{"formula": "H_O in a-InGaZnO4 (cooling rate 270 K/ps)", "case": "mean over sites", "xc": "DFT-r2SCAN", "remark": "a learned potential made the glass; not checked against measurements; leaves out levels buried in the valence band, so may be too shallow; some of its traps are shallow in r2SCAN, and may ionise in a larger cell", "ε_def − E_CBM (occupied Kohn-Sham level), q = -1 [eV]": -0.29}